DFT results

According to GAM, InGaAl3Sb5 [Cm, monoclinic] has a formation energy of 0.19 eV per atom. At the LDA level, Ca2HfBiO6 [R3] shows an electronic DOS in a window of about ±0.2 eV centered on the Fermi energy of 0.377 states/eV per atom. According to PBEsol+DMFT, Nb2Co4AlGa [I-4m2] has a largest lasting magnetic moment of any d shell in the paramagnetic regime of 0.163 Bohr magnetons, a maximum short-time (τ = 0) d-shell moment of 1.728 Bohr magnetons and an effective mass enhancement of 1.343. At the PBEsol level, BaCuAs [I4_1md, tetragonal] (remark: doubtful: the gap is so narrow that the bands may be crossed or inverted) shows a calculated VBM–CBM gap of 0.07 eV.